DFT results

bare (001) surface of C54-TiSi$_2$, W atom (in Cl4W; bonded to 4 Cl, and to 2 Si and 2 Ti of the surface) of reacted WCl5 (split into Cl4W (on Si and Ti) and Cl (on Ti)), coverage 0.64 per nm²
functional: r2SCAN+rVV10
remark: the thin slab distorts; the surface is metastable, as it has a lower form; other products may be lower
minimum bond distance r$_{min}$(W–Cl): 2.40 angstrom
longest W–Cl bond length: 2.50 angstrom
shortest W–Si bond length to the surface: 2.45 angstrom
longest W–Si(surf) bond length: 2.46 angstrom
adsorbate–substrate bond distance d(W–Ti): 3.05 angstrom
height h above the top non-H atom of the adsorbate-free slab: 1.9 angstrom